Calculated properties

Task: estimate the rev-vdW-DF2 on r2SCAN+rVV10 geometries result for the reaction Al-O + HCl → Al-Cl + H-O of one molecule with one Al-O bond in Al2SiO5 in the amorphous state (for one 1.81 Å Al–O linkage taken as typical, its attacked Al having 4 bonds to O and its outgoing O having 1 to Si and 2 to Al, at 112° and 122° to the linkage) (remark: barely checked against measurements; a learned potential made the glass; other bonds change too; probably about 0.2 eV too low, to judge by coupled cluster on molecules; the search is unsure in glasses with a metal; includes the molecule's move from another atom, where it may react more easily).
Answer: barrier height from the molecule's lowest-energy configuration adjacent to the bond 1.99 eV

Q: What does r2SCAN on r2SCAN+rVV10 geometries give for the adsorbed product of the step Me* → CH2* + H* (earlier: Me is adsorbed alone) on pristine Cu(111) (surface coverage 1.14 nm⁻²) (remark: the product may have lower forms)?
A: The work function of the adsorbate-covered surface is 4.67 eV.